| Formula | Symmetry | Theory | Remark | Result |
|---|---|---|---|---|
| BaSr2PbF8 | I4/mmm | HSE06 | - | calculated direct band gap 6.97 eV; calculated band-gap energy (incl. SOC) 6.20 eV; calculated Eg^dir (with SOC) 6.32 eV |
| PmCeNa2S4 | P2/m | HSE06 | 4f levels left out | calculated direct band gap 2.79 eV |
| BiAgCsBr6 | C2 | HSE06 | - | calculated direct band gap 1.32 eV; calculated band-gap energy (incl. SOC) 1.17 eV |
| SrCaFeP2O8 | P-1 | r2SCAN+U | - | calculated direct band gap 3.31 eV |
| TiLi2Cs2Se4 | C222 | HSE06 | - | calculated direct band gap 2.98 eV; calculated band-gap energy (incl. SOC) 2.85 eV |
| Ba2HoB2O6Cl | P21/m | HSE06 | 4f levels left out | calculated direct band gap 5.92 eV |
| Ca2GeO4 | P21/c | HSE06 | - | calculated direct band gap 5.54 eV; calculated band-gap energy (incl. SOC) 5.54 eV |
| Al2AsP | P-4m2 | HSE06 | - | calculated direct band gap 2.13 eV; calculated band-gap energy (incl. SOC) 1.85 eV |
| SnMgBa | P63/mmc | HSE06 | - | calculated direct band gap 0.35 eV; calculated band-gap energy (incl. SOC) 0.00 eV |
| VGaSe3 | P21/m | HSE06 | - | calculated direct band gap 1.40 eV |
| Ba4TeSeS2 | P2/m | r2SCAN+rVV10 | - | calculated direct band gap 2.04 eV; calculated band-gap energy (incl. SOC) 1.89 eV |
| Cu2Rb3F7 | I4/mmm | HSE06 | - | calculated direct band gap 3.61 eV |
| delafossite CuCoO2 | R-3m | HSE06 | - | calculated direct band gap 3.21 eV; calculated band-gap energy (incl. SOC) 2.42 eV |
| InNi2Zr2Sb | I-42d | HSE06 | - | calculated direct band gap 0.57 eV; calculated band-gap energy (incl. SOC) 0.57 eV; calculated Eg^dir (with SOC) 0.57 eV |
| CoInZrSe3 | Cmcm | HSE06 | - | calculated direct band gap 0.83 eV |
| YAg2RbCl6 | R3 | HSE06 | - | calculated direct band gap 3.98 eV; calculated band-gap energy (incl. SOC) 3.90 eV |